When an O atom (bonded to 2 Ga and 1 Zn; 3.38 Å from the defect) at interstitial H (charge -1; as H on metal; nearest metals Zn at 1.6 Å, Zn at 1.8 Å, Ga at 2.9 Å, Zn at 3.2 Å and Zn at 3.3 Å) in amorphous oxide of Ga and Zn in the atomic ratio 1:1 is calculated with r²SCAN (remark: not checked against measurements; a learned potential made the glass; usually not the lowest form at this charge; without the cell's charged background, about 0.2 eV higher per unit of positive charge; with the core hole its sign may differ), the ΔE_B(O 1s, initial state) with respect to the pristine-film O average is 0.44 eV and the initial-state oxygen 1s core-electron binding energy minus that of the same atom without the defect is 0.15 eV.
When S on the O site in rutile stannic oxide (space group P4₂/mnm) (overall spin moment 1 μB when the defect charge is +5, 0 μB when it is +4) is calculated with HISS (remark: one charge is never the lowest (negative U); the same atoms are lower as another defect; it has rearranged away from the named sites; an unsure charge correction; such values missed their lab check), the Franck–Condon relaxation energy in charge state +5 after a vertical transition from charge state +4 is 1.49 eV, the Huang–Rhys factor for lattice relaxation after the charge-state change +4 → +5, evaluated in charge state +5 is 74, the accepting-mode phonon energy ħΩ for charge state +5, along the +5/+4 configuration coordinate is 17 meV, the Franck–Condon relaxation energy in charge state +4 after a vertical transition from charge state +5 is 1.86 eV, the Huang–Rhys factor for lattice relaxation after the charge-state change +5 → +4, evaluated in charge state +4 is 81 and the accepting-mode phonon energy ħΩ for charge state +4, along the +5/+4 configuration coordinate is 20 meV.
We ran rev-vdW-DF2 on the reaction Al(N(CH₃)₂)Cl* → Al(N(CH₃)₂)* + Cl* on Al-terminated D023-ZrAl₃(110) (remark: this method missed its lab check) and found that its activation energy from the adsorbed reactant is 0.59 eV.
When a Ga atom (neighbours O at 1.81, 1.81, 1.84 and 1.86 Å; nearest metal Ga at 3.16 Å) in amorphous phase of In-Ga-Zn-O with 2:3:1 cation stoichiometry (quenched structure 6, no defects) is calculated with r2SCAN ΔSCF (remark: not checked against measurements; a learned potential made the glass), the Ga 2p BE shift vs. mean Ga BE of the defect-free film is 0.15 eV.
We ran RPBE ΔSCF on r2SCAN+rVV10 geometries on a surface O atom (bonded to Ir, and to Nb of the adsorbate; 0.7 Å above the adsorbate-free surface's top heavy atom) beside intact adsorbed NbCl5 on Ir(111), with a quarter layer of O in fcc hollows (2×2) (coverage 0.98 per nm²) (remark: its lab check passed, but had no case like this; partly dissociated, with a bond stretched by over 18%; at best metastable, as a reacted form is lower; a bond of the surface opens) and found that its O 1s BE (vs. E_F, one-point calibration to experiment) is 529.94 eV.
When a pair made of Ca on the Al site and Ti on the Al site in wurtzite aluminum nitride (space group P6₃mc) (ground-state structure at each charge state q) is calculated with r²SCAN (remark: its two charges lie on unlike sites or axes; not checked against measurements), the acceptor level (0/-) above E_v is 3.86 eV, the pressure coefficient of the (0/-1) transition level relative to the valence band maximum is 16 meV/GPa and the rate of change with pressure of E_C − E_T for the (0/-1) level is 27 meV/GPa.
We ran PBE0-D3(BJ)//ωB97X-D3(BJ) on Rh(CH₂CHCH₂)(CO) + HBr → RhH(CH₂CHCH₂)Br(CO) (gas phase, oxidative addition) (remark: the same calculation in ωB97M-V missed its lab check on transition metals' reaction enthalpies) and found that its enthalpy change of the reaction at 298 K is -127.2 kJ mol⁻¹.
When B on the Sn site in ordered inverse spinel zinc orthostannate (space group P4₁22) is calculated with r2SCAN with HSE06 band edges (remark: not converged with the cell's size; a charge may not be stable; the carriers may be the host's own; the host's gap may be too narrow; the carriers probably lie mostly on the host's atoms; this method missed its lab check), the triple donor level (3+/2+) above E_v is 0.11 eV and the triple donor level (3+/2+) below E_c is 3.16 eV.
When the gas-phase silylation ScCp2Cl + Si2H6 → Sc(SiH3)Cp2 + SiH3Cl is calculated with PW6B95-D3(BJ)//ωB97X-D3(BJ) (remark: not checked against measurements), the enthalpy change of the reaction at 298 K is 109.1 kJ mol⁻¹.
When gaseous SiBrI (name: bromoiodosilylene) is calculated with binary-encounter-Bethe (BEB) theory on G0W0 levels//ωB97X-D3(BJ) (remark: not checked against measurements), the 10 eV total electron ionisation (EI) cross-section is 0.152 Å², the 12 eV total electron ionisation (EI) cross-section is 1.39 Å², the 15 eV total electron ionisation (EI) cross-section is 4.06 Å², the 20 eV total electron ionisation (EI) cross-section is 7.62 Å², the 30 eV total electron ionisation (EI) cross-section is 11.6 Å² and the 50 eV total electron ionisation (EI) cross-section is 13.6 Å².
When the TS of the protolysis SiH₂I₂(g) + CH₃CH(CH₃)OH(g) → SiH₂IOCH(CH₃)₂(g) + HI(g) (singlet pathway) is calculated with ωB97X-D3(BJ), the interatomic distance R(Si-I) of the cleaving bond is 2.93 Å, the bond order (Mayer) of the Si–I bond undergoing cleavage is 0.53, the interatomic distance R(H-O) of the cleaving bond is 1.02 Å, the bond order (Mayer) of the H–O bond undergoing cleavage is 0.73, the interatomic distance R(Si-O) of the incipient bond is 1.78 Å and the Mayer bond order of the incipient Si···O bond is 0.77.
When gaseous Ir(hfac)(C2H4) (name: (ethylene)(hexafluoroacetylacetonato)iridium) is calculated with G0W0@ωB97X-D3(BJ)//ωB97X-D3(BJ) (remark: not checked against measurements), the electron binding energy of occupied level 7, numbered downward from the highest with degenerate levels taken together is 12.3 eV, the electron binding energy of occupied level 8, numbered downward from the highest with degenerate levels taken together is 13.0 eV, the electron binding energy of occupied level 9, numbered downward from the highest with degenerate levels taken together is 13.0 eV, the electron binding energy of occupied level 10, numbered downward from the highest with degenerate levels taken together is 14.9 eV, the electron binding energy of occupied level 11, numbered downward from the highest with degenerate levels taken together is 15.1 eV and the electron binding energy of occupied level 12, numbered downward from the highest with degenerate levels taken together is 15.2 eV.
When an O atom (bonded to 3 In and 1 Ga; 3.71 Å from the defect) at interstitial H (charge -1; as a hydroxyl; nearest metals In at 2.8 Å, In at 2.8 Å, In at 3.0 Å, In at 3.0 Å and In at 3.2 Å) in amorphous In-Ga oxide (In:Ga = 2:1) is calculated with LAK on r2SCAN geometries (remark: such values missed their lab check; a learned potential made the glass; metals trap two of the electrons, and in HSE06 such forms are almost never as stable as charge +1; includes a lasting rearrangement of the glass), the C_Q(¹⁷O) is 1.16 MHz.
When Al on Ge's site next to interstitial H in alpha-quartz GeO2 (space group P3121) (charge 0, atom: O with 1 H at 0.99 Å, 1 Ge at 1.82 Å and 1 Al at 1.89 Å, 1.0 Å from the defect) is calculated with HSE06 ΔSCF on r2SCAN geometries (remark: such values missed their lab check), the O 1s BE shift vs. pristine crystal is 2.09 eV.
We ran r2SCAN on r2SCAN+rVV10 geometries on the reaction Si-O + HCl → Si-Cl + H-O of one molecule with one Si-O bond in amorphous Si4O5N2 (at one 1.61 Å bond picked as typical, with the attacked Si bonded to 2 O and 2 N, and the leaving O to 2 Si at an angle of 167° to the bond) (remark: the same calculation in r2SCAN+rVV10 missed its lab check on reaction energies; a learned potential made the glass) and found that its energy of reaction from the separated gas molecule and glass, negative when energetically favored is 1.47 eV.
We ran HSE06 on substitutional Pt in diamond (carbon) (overall spin moment 0 μB when the defect charge is +2, 1 μB when it is +1) and found that its ΔQ (+2/+1) is 1.62 amu^½ Å and its largest shift in atomic position between the relaxed +2 and +1 charge states is 0.11 Å.